First-principles data

With HSE06 on r2SCAN geometries, we obtain for an O atom (bonded to 1 In, 1 Ga and 1 Zn; 2.71 Å from the defect) at an O vacancy holding one H (charge -1; as H on metal; the missing O was bonded to 2 Ga and 1 Zn; nearest metals Ga at 1.6 Å, Zn at 1.6 Å, Ga at 1.9 Å, Zn at 3.6 Å and Ga at 3.8 Å) in non-crystalline InGaZnO4 (remark: such values missed their lab check; a learned potential made the glass; metals trap two of the electrons, and in HSE06 such forms are almost never as stable as charge +1; includes a lasting rearrangement of the glass) an oxygen-17 quadrupolar coupling C_Q of 3.35 MHz.